Zr$_{2}$Ni$_{3}$ (Cmce) was studied in r²SCAN, where its interband ε$_{2}$ at 3 eV equals 13 and its interband ε$_{2}$ at 5 eV equals 8.1.
LuRh3B2 (P6/mmm) was studied in r²SCAN, where its interband ε$_{2}$ at 3 eV equals 13 and its interband ε$_{2}$ at 5 eV equals 8.5.
La$_{2}$YRh$_{4}$As$_{3}$ (P$\bar{4}$m2) was studied in r²SCAN, where its interband ε$_{2}$ at 3 eV equals 16 and its interband ε$_{2}$ at 5 eV equals 8.1.
Sr$_{3}$Mg$_{7}$Ag$_{2}$ (R$\bar{3}$m) was studied in r²SCAN, where its interband ε$_{2}$ at 0.5 eV equals 93, its interband ε$_{2}$ at 0.75 eV equals 47, its interband ε$_{2}$ at 1 eV equals 35, its interband ε$_{2}$ at 1.25 eV equals 17, its interband ε$_{2}$ at 1.5 eV equals 11 and its interband ε$_{2}$ at 2 eV equals 6.0.